Formula & Space group & System & Theory & Remark & Result \\
\hline
breakup of surface-bound I2 into 2 adsorbed I on Al$_{3}$Ti(110) terminated by Al & - & - & harmonic transition-state theory on optB88-vdW//rev-vdW-DF2 & the same calculation in rev-vdW-DF2 missed its lab check on barriers; no saddle, as the path falls straight to the products; a reactant or product has no intact minimum & log10 of the site-normalized backward rate constant in s⁻¹ at unit coverages, 300 °C 7.1 \\
amorphous indium gallium zinc oxide with an atomic ratio of In:Ga:Zn = 2:1:2 & - & O atom (neighbours Ga at 2.01 Å (which has 6 O), In at 2.17 Å (6 O), Zn at 2.22 Å (5 O), In at 2.26 Å (5 O)), defect-free, quenched sample 4, 1 eV broadening, energy scale calibrated to ZnO's measured peak & r2SCAN with a full core hole & such values missed their lab check; a learned potential made the glass & O K-edge absorption threshold (taken at a cross-section of 0.25 Mb) 531.48 eV; centroid energy of the O K-edge absorption spectrum between 528 and 548 eV 538.25 eV; 1st peak energy in O K-XANES (of 3 peaks) 534.4 eV; O K-edge absorption peak energy (2nd of 3 peaks) 539.3 eV; position of the 3rd of 3 oxygen K-edge X-ray absorption peaks 545.9 eV \\
molecular O$_{2}$ interstitial defect in amorphous InZnO (In/Zn = 5/1) & - & at a site beside a void where it rests at charge 0 as a triplet O2 molecule, with O bonded to In at 2.64 Å, and O bonded to In at 2.47 Å, Fermi level at the conduction band minimum, against O2 gas & DFT-HSE06 & a learned potential made the glass; not checked against measurements, and a related check on crystals missed; without dispersion; one site in one model; includes a lasting rearrangement of the glass & E$_{f}$ (q = -2) 0.49 eV \\
amorphous InGaZnO4 & - & Ga atom (bonded to 5 O; 3.60 Å from the defect) at an O vacancy (charge 0; the missing O was bonded to 1 In, 1 Ga and 2 Zn; nearest metals Ga at 1.5 Å, Zn at 1.7 Å, In at 2.3 Å, Zn at 2.6 Å and Zn at 3.3 Å) & DFT-r2SCAN & not checked against measurements; a learned potential made the glass; with the core hole its sign may differ & Ga 1s XPS binding energy shift (initial-state approximation) referenced to the mean of all Ga sites in the defect-free film -0.19 eV; ΔE$_{B}$(Ga 1s, initial state) with respect to the same site in the defect-free cell 0.07 eV \\
pristine NiSi(010) in the Pnma setting with b as the smallest lattice parameter & - & Cl atom (bonded to Ta; Cl-Ta 2.27 Å) of intact adsorbed TaCl5, coverage 0.89 per nm² & RPBE ΔSCF on r2SCAN+rVV10 geometries & not checked against measurements; the thin slab distorts; the surface is metastable, as it has a lower form; at best metastable, as a reacted form is lower & chemical shift ΔE$_{b}$ of the Cl 2p3/2 photoelectron line against TaCl$_{5}$ vapour (Cl on Ta, 2.32 Å from its non-hydrogen neighbour) once the substrate's work function before adsorption is added -1.97 eV \\
Pb$_{3}$Sr$_{2}$ & P4/mbm, #127 & r2SCAN structure & r2SCAN + Boltzmann transport with a constant relaxation time & this method missed its lab check on Hall coefficients for a constant mean free path & ordinary low-field Hall coefficient R$_{H}$ for B ∥ a at 295 K (negative for electrons) 0.036 ×10⁻¹⁰ m³/C; 295 K low-field ordinary Hall coefficient (B along c, electrons negative, holes positive) 11.2 ×10⁻¹⁰ m³/C; direction-averaged ordinary low-field Hall coefficient R$_{H}$ at 295 K (negative for electrons) 3.77 ×10⁻¹⁰ m³/C \\
amorphous indium gallium zinc oxide with an atomic ratio of In:Ga:Zn = 4:2:3 & - & O atom (bonded to 1 In and 2 Ga; 1.68 Å from the defect) at interstitial H (charge +1; as a hydroxyl; nearest metals Zn at 2.3 Å, Zn at 2.4 Å, In at 2.7 Å, In at 2.8 Å and Ga at 2.9 Å) & DFT-r2SCAN & such values missed their lab check; a learned potential made the glass; the structure isn't a minimum in HSE06; includes a lasting rearrangement of the glass & nuclear quadrupole coupling constant C_Q of ¹⁷O -4.24 MHz; quadrupolar asymmetry parameter η$_{Q}$ 0.87 \\
reaction Ir(Cp)* + H* → Ir* + CpH* on Ir(111) & - & - & harmonic transition-state theory on optB88-vdW//rev-vdW-DF2 & the same calculation in rev-vdW-DF2 missed its lab check on barriers; the saddle is only one stage's, and another may be higher; DFT didn't follow the whole path & log10 of the forward rate constant in site⁻¹ s⁻¹ at 200 °C and unit coverages -13.2; log10 of the forward rate constant in site⁻¹ s⁻¹ at 300 °C and unit coverages -8.9; log10 of the forward rate constant in site⁻¹ s⁻¹ at 400 °C and unit coverages -5.8; log10 of the site-normalized backward rate constant in s⁻¹ at unit coverages, 300 °C 2.2 \\
ruthenium aluminide & Pm$\bar{3}$m, #221 & N interstitial, under 1 bar of N2, if no compound forms & RPBE on rescaled r2SCAN geometries & not checked against measurements & base-10 logarithm of the solid solubility of nitrogen at 100 °C in atoms per matrix atom -18.2; base-10 logarithm of the solid solubility of nitrogen at 400 °C in atoms per matrix atom -12.0; base-10 logarithm of the solid solubility of nitrogen at 800 °C in atoms per matrix atom -9.1 \\
reaction BBrI$_{2}$(g) → BBrI(g) + I(g) & - & - & ωB97M-V//ωB97X-D3(BJ) & not checked against measurements & BDE at 0 K 3.36 eV \\
anatase polymorph of TiO$_{2}$ with substitution of 1 Ti by Dy and 1 O by F in every 8 formula units & - & lowest arrangement found, stress-free, space group Cm & r2SCAN+rVV10 & not checked against measurements; the anatase cell is probably only metastable & average bond length d$_{av}$ of Ti 1.937 Å; shortest Ti bond length 1.856 Å; CN_eff(Ti) 5.8; maximum displacement of titanium atoms from their ideal sites 0.28 Å; average bond length d$_{av}$ of Dy 2.219 Å; shortest Dy bond length 2.129 Å \\
F-covered AlN(10$\bar{1}$0) at a coverage of 2.2 F atoms/nm², starting from the clean surface & - & reaction HF(g) → F(surface) + 1/2 H2(g), 0.93 nm² cell & HSE06//r2SCAN+rVV10 & not checked against measurements & mean reaction energy between zero coverage and this coverage -0.95 eV \\
Co(CO)$_{3}$(NO) adsorbed on Ru(0001)-(2×2)-O with 0.25 ML O in hcp hollows & - & coverage 0.99 per nm², intact & r2SCAN+rVV10 & - & deformation energy of the surface 0.89 eV; adsorbate contribution to the deformation energy 2.58 eV; adsorbate-surface interaction energy relative to the deformed fragments -7.02 eV; E$_{ads}$,nl (nonlocal dispersion part of the adsorption energy) -0.90 eV \\
OH-terminated amorphous SiO$_{2}$ (4.1 OH nm⁻²) & - & inhibitor layer of 2,2,6,6-tetramethyl-3,5-heptanedione (enol) (bound by Hthd + OH* → C11H19O2* + H2O), 1.45 nm² cell & rev-vdW-DF2//r2SCAN+rVV10 & r2SCAN+rVV10 missed its lab check on layers' densities and losses; one patch of a glass that a learned potential made; the full layer is unfavourable at 200 °C and 100 Pa; the slab has a lower form & saturation uptake per unit area, until sites run out or further molecules gain over 0.6 eV less than the first 1.4 molecules per nm² \\
indium zinc oxide (amorphous, 1 In per 5 Zn) & - & O atom (neighbours Zn at 1.94 Å (which has 3 O), Zn at 2.00 Å (4 O), Zn at 2.00 Å (4 O), Zn at 2.09 Å (4 O); 2.35 Å from the defect) at an O vacancy (charge +2; the missing O was bonded to 4 Zn; nearest metals Zn at 2.0 Å, Zn at 2.4 Å, Zn at 2.4 Å, Zn at 2.5 Å and Zn at 3.2 Å) & DFT-r2SCAN & not checked against measurements; a learned potential made the glass; includes a lasting rearrangement of the glass; without the cell's charged background, about 0.2 eV higher per unit of positive charge; with the core hole its sign may differ & O 1s XPS binding energy shift (initial-state approximation) referenced to the mean of all O sites in the defect-free film 0.48 eV; ΔE$_{B}$(O 1s, initial state) with respect to the same site in the defect-free cell 0.74 eV \\
gaseous MnCp2 & - & - & ωB97M-V//ωB97X-D3(BJ) & a ground state's spin is unsure & spin multiplicity M of the ground electronic state 6 \\
pair of neutral Cl and Ti atoms in vacuum & - & lowest electronic state found, relative to the separate atoms & scalar-relativistic CCSD(T) & not checked against measurements & interaction energy at a separation of 2 Å -3.523 eV \\
S substituting for Ti at the coherent interface of C54 TiSi2(001) with O-terminated α-quartz SiO2(0001) & - & substituting on the most compressed Ti site, one solute atom per 0.59 nm², matched at 1:1 surface cells, rotated by 0.1°, SiO2 strained by -2.9% and -3.4%, with a the shortest axis and c the longest & DFT-r2SCAN & not checked against measurements; an idealized interface, with no sites tried inside the SiO2; it has split into two defects; the solute relaxes over 1 Å off that site & E$_{seg}$ vs. substitutional solute in bulk TiSi$_{2}$ (E$_{seg}$ < 0: segregation favored) -2.83 eV \\
beta-Si3N4 & P63/m & Mn on Si's site, net spin 2 μB at charge +1 and 3 μB at charge 0 & r2SCAN + one-dimensional multiphonon theory with HSE06 coupling & from an extrapolated curve; such values missed their lab check badly, and real capture can be far faster & hole-capture cross section of the 0 charge state at 300 K, direct multiphonon process 4.1e-15 cm² \\
reaction Mo(CH2CHCH2)Cp(CO)2* → Mo(CH2CHCH)Cp(CO)2* + H* on Mo(110) precovered with 4.6 H per nm² & - & 1.75 nm² cell & harmonic transition-state theory on rev-vdW-DF2 & this method missed its lab check on clean surfaces' barriers; may be too fast, as any rise to the separated fragments isn't counted & log10 of the reactive sticking probability at 300 °C, assuming no blocking by the layer 0.0 \\
OH-terminated amorphous Ta$_{2}$O$_{5}$ (4.7 OH nm⁻²) & - & HfCl4 adsorbed, 1.27 nm² cell & transition-state theory on HSE06-D3(BJ)//r2SCAN+rVV10 & not checked against measurements; one patch of a glass that a learned potential made; the slab has a lower form & Arrhenius activation energy of molecular desorption at 250 °C 2.22 eV; decadic logarithm of the molecular desorption rate constant in s⁻¹ at 150 °C -8.6; decadic logarithm of the molecular desorption rate constant in s⁻¹ at 250 °C -3.5; decadic logarithm of the molecular desorption rate constant in s⁻¹ at 350 °C -0.1; decadic logarithm of the molecular desorption rate constant in s⁻¹ at 450 °C 2.4 \\
Ca/Ta co-substituted wurtzite GaN with cation-site fractions of 8.33% Ca and 4.17% Ta & - & stress-free, one quasi-random Ga42Ca4Ta2N48 cell, uniform polarization reversal through the layered hexagonal structure & r2SCAN+rVV10 & - & volume per cation at the transition state 23.06 Å3; axial ratio c/a at the transition state 1.384; theoretical bandgap (at the transition state) 1.72 eV \\
reaction of GaF$_{3}$ with Si$_{2}$H$_{6}$ to form Ga(SiH$_{3}$)F$_{2}$ and SiH$_{3}$F in the gas phase & - & - & CCSD(T)//ωB97X-D3(BJ) & not checked against measurements; its basis overbinds saddles with such heavy atoms, so the barrier is probably too low & ΔH‡ (298 K, singlet path, vs. separated reactants) 40.0 kJ/mol \\
amorphous indium gallium zinc oxide with an atomic ratio of In:Ga:Zn = 1:1:4 & - & O atom (bonded to 2 Ga and 1 Zn; 4.00 Å from the defect) at an O vacancy holding two H (charge 0; as two H on metals; the missing O was bonded to 4 Zn; nearest metals Zn at 1.9 Å, Zn at 2.0 Å, Zn at 2.1 Å, Zn at 2.1 Å and Zn at 3.7 Å) & LAK on r2SCAN geometries & such values missed their lab check; a learned potential made the glass; includes a lasting rearrangement of the glass & nuclear quadrupole coupling constant C_Q of ¹⁷O 4.92 MHz \\
free-standing (100) slab of tetragonal (P42/nmc) Hf$_{0.5}$Zr$_{0.5}$O$_{2}$ with 5 cation layers & - & indexed on a 3.6 × 3.6 × 5.2 Å cell, Hf and Zr in alternate planes, bare & r2SCAN+rVV10 & not checked against measurements; the k-mesh can miss a band edge & ionization energy averaged over both surfaces 5.44 eV; electron affinity averaged over both surfaces 1.86 eV; theoretical bandgap (counting any surface states) 3.58 eV \\
gas-phase reaction Si(CH3)3(OCH(CH2N(CH3)2)(CH3)) → Si(CH3)3(OCH(CH2NCH3)(CH3)) + CH3 & - & - & PBE0-D3(BJ) & not checked against measurements & ΔH_298K of reaction 311.3 kJ/mol; entropy change on reaction at a temperature of 298 K and a pressure of 1 bar 187 J/(mol K) \\
Σ7(321)[$\bar{1}$11] symmetric tilt GB of CsCl-type NiAl with S replacing Ni & - & 1.09 solute atoms per nm² & LAK + Landauer transport & the same calculation in r2SCAN missed its lab check on pure metals' clean boundaries; may not be converged & increase in resistance-area product over the clean boundary 0.272 fΩ m²; resistance-area product 1.06 fΩ m²; mean electron reflection probability 52.6 %; areal Landauer conductance 0.4947 ×10¹⁵ S/m² \\
Si(OSiH$_{3}$)(CH$_{3}$)$_{2}$–OSiH$_{3}$ + H$_{3}$PO$_{4}$ (aqueous Si–O cleavage, low-k organosilicate cluster model) & - & 3 further explicit waters, etchant at 1 mol/L, direct path with no adduct & LC-ωPBE-D3(BJ)/SMD//B3LYP-D4 & this method missed its lab check & ΔG(separated reactants → reactant complex) at 25 °C 29.5 kJ/mol; free energy of activation (ΔG‡) measured from the separate reactants for replacing one Si-O bond by a new Si-O bond with 4 hydrogen transfers at 25 °C 91.7 kJ/mol; Gibbs free energy change from the separated reactants to the product complex at 25 °C 17.8 kJ/mol \\
H⁻ formation from CH$_{2}$=NH by gas-phase DEA with H$_{2}$CN as the neutral co-product & - & parent molecule: methanimine & CCSD(T)//ωB97X-D3(BJ) & not checked against measurements & E$_{th}$ (thermochemical, 0 K) 2.99 eV \\
Sr + Sr system (two neutral atoms in free space) & - & lowest electronic state found, head-on collision, by centre-of-mass energy & scalar-relativistic r2SCAN & not checked against measurements & distance of closest approach r$_{0}$ at E = 1000 eV 0.636 Å; distance of closest approach r$_{0}$ at E = 3000 eV 0.4553 Å \\
dissociative ionization of gas-phase AlFBr by electron impact to give AlBr⁺ + F + 2e⁻ & - & - & CCSD(T)//ωB97X-D3(BJ) & not checked against measurements & E$_{th}$ (thermochemical, 0 K) 13.72 eV \\
gaseous ZnEt2(SMe2) & - & name: (dimethyl sulfide)diethylzinc & ωB97X-D3(BJ) & - & Zn–C distance (center to ligand) 1.974 Å; distance between Zn and S 2.691 Å; C–Zn–C angle 164 degrees; ∠C–Zn–S 98 degrees \\